DFT results

Ba2LaNbO6 (C2/m) (-2% uniaxial strain along [100]) was studied in DFT (r2SCAN), where its calculated energy band gap equals 3.58 eV.